First-principles data

Al4Ba2Ga3Zn (space group P-4m2, no. 115) | r²SCAN | elastic tensor component C11 95.4 GPa | elastic tensor component C12 27.1 GPa | elastic tensor component C13 39.8 GPa | elastic tensor component C33 94.9 GPa | elastic tensor component C44 37.4 GPa | elastic tensor component C66 40.1 GPa
CsCl-type IRb | r2SCAN+rVV10 | elastic tensor component C11 33.3 GPa | elastic tensor component C12 6.7 GPa | elastic tensor component C44 7.4 GPa
Ba2Cu5F14 (space group C2/c, no. 15) | r²SCAN | elastic tensor component C46 11.1 GPa
C9H9N5O3 (space group Cc, no. 9) | r2SCAN+rVV10 | elastic tensor component C46 -0.6 GPa
Al2As4Eu3 (space group C2/c, no. 15) | r2SCAN+rVV10 | elastic tensor component C44 25.5 GPa | elastic tensor component C55 29.5 GPa | elastic tensor component C66 34.8 GPa | elastic tensor component C15 2.0 GPa | elastic tensor component C25 -0.5 GPa | elastic tensor component C35 -12.1 GPa
AgB3BaS6 (space group Cc, no. 9) | r²SCAN | elastic tensor component C44 5.8 GPa | elastic tensor component C55 5.9 GPa | elastic tensor component C66 18.5 GPa | elastic tensor component C15 7.4 GPa | elastic tensor component C25 1.8 GPa | elastic tensor component C35 -0.4 GPa
Ca3Cu2Si4Zn2 (space group Immm, no. 71) | r²SCAN | elastic tensor component C44 63.5 GPa | elastic tensor component C55 41.9 GPa | elastic tensor component C66 41.9 GPa
C10H10O5Pb (space group P-1) | r2SCAN+rVV10 | elastic tensor component C24 -0.7 GPa | elastic tensor component C25 -1.0 GPa | elastic tensor component C26 -5.7 GPa | elastic tensor component C34 -4.2 GPa | elastic tensor component C35 -0.7 GPa | elastic tensor component C36 1.2 GPa
Rh4Zn3Ga (space group P4/mmm) | r²SCAN | elastic tensor component C11 338 GPa | elastic tensor component C12 112 GPa | elastic tensor component C13 157 GPa | elastic tensor component C33 292 GPa | elastic tensor component C44 112 GPa | elastic tensor component C66 67.0 GPa
Ca2Na3O6Os (space group C2/m, no. 12) | r²SCAN | elastic tensor component C44 33.1 GPa | elastic tensor component C55 41.7 GPa | elastic tensor component C66 65.3 GPa | elastic tensor component C15 0.5 GPa | elastic tensor component C25 -6.2 GPa | elastic tensor component C35 -5.2 GPa
Ni2Se4V (space group C2/m, no. 12) | r²SCAN | elastic tensor component C44 45.0 GPa | elastic tensor component C55 40.7 GPa | elastic tensor component C66 51.2 GPa | elastic tensor component C15 0.2 GPa | elastic tensor component C25 2.8 GPa | elastic tensor component C35 5.3 GPa
Ga3Mo2Zn9 (space group P-3m1, no. 164) | r²SCAN | elastic tensor component C11 198 GPa | elastic tensor component C12 79.7 GPa | elastic tensor component C13 61.7 GPa | elastic tensor component C33 227 GPa | elastic tensor component C44 50.9 GPa | elastic tensor component C14 2.3 GPa
InLa6Sc (space group P4/mmm, no. 123) | r²SCAN | elastic tensor component C11 48.8 GPa | elastic tensor component C12 21.9 GPa | elastic tensor component C13 22.1 GPa | elastic tensor component C33 52.3 GPa | elastic tensor component C44 22.3 GPa | elastic tensor component C66 23.9 GPa
Ga2S2Se2Zn (space group P1, no. 1) | r²SCAN | elastic tensor component C44 42.4 GPa | elastic tensor component C55 41.4 GPa | elastic tensor component C66 40.2 GPa | elastic tensor component C14 0.1 GPa | elastic tensor component C15 -0.7 GPa | elastic tensor component C16 -0.8 GPa
CoGaSn2Te (space group P4/mmm) | r²SCAN | elastic tensor component C11 133 GPa | elastic tensor component C12 56.1 GPa | elastic tensor component C13 39.3 GPa | elastic tensor component C33 141 GPa | elastic tensor component C44 35.5 GPa | elastic tensor component C66 39.4 GPa
NpRb2Se3 (space group C2/m, no. 12) | r2SCAN+rVV10 | elastic tensor component C44 18.0 GPa | elastic tensor component C55 18.0 GPa | elastic tensor component C66 19.8 GPa | elastic tensor component C15 -6.3 GPa | elastic tensor component C25 8.7 GPa | elastic tensor component C35 1.8 GPa
ZnPtTeO6 (space group P-31c) | r²SCAN | elastic tensor component C11 324 GPa | elastic tensor component C12 139 GPa | elastic tensor component C13 89.4 GPa | elastic tensor component C33 164 GPa | elastic tensor component C44 48.2 GPa | elastic tensor component C15 -22.0 GPa
Ag4Al2Zn3 (space group P-1, no. 2) | r²SCAN | elastic tensor component C11 163 GPa | elastic tensor component C12 74.1 GPa | elastic tensor component C13 72.2 GPa | elastic tensor component C22 158 GPa | elastic tensor component C23 76.9 GPa | elastic tensor component C33 181 GPa
Cu3F9Rh (space group Cc, no. 9) | r²SCAN | elastic tensor component C11 131 GPa | elastic tensor component C12 22.7 GPa | elastic tensor component C13 42.4 GPa | elastic tensor component C22 38.7 GPa | elastic tensor component C23 20.0 GPa | elastic tensor component C33 72.9 GPa
Ca2Rh2InSn3 (space group Cm) | r²SCAN | elastic tensor component C11 110 GPa | elastic tensor component C12 43.9 GPa | elastic tensor component C13 46.4 GPa | elastic tensor component C22 141 GPa | elastic tensor component C23 77.7 GPa | elastic tensor component C33 110 GPa
B5CeO10Zn (space group P2_1/c, no. 14) | r2SCAN+U | elastic tensor component C11 227 GPa | elastic tensor component C12 107 GPa | elastic tensor component C13 136 GPa | elastic tensor component C22 262 GPa | elastic tensor component C23 123 GPa | elastic tensor component C33 247 GPa
HoP5 (space group P2_1/m, no. 11) | r²SCAN | elastic tensor component C46 -5.8 GPa
CGaTi3 (space group Cmmm, no. 65) | r²SCAN | elastic tensor component C44 78.7 GPa | elastic tensor component C55 85.0 GPa | elastic tensor component C66 50.1 GPa
Mg3Sr2Zn2 (space group C2/m, no. 12) | r²SCAN | elastic tensor component C46 0.2 GPa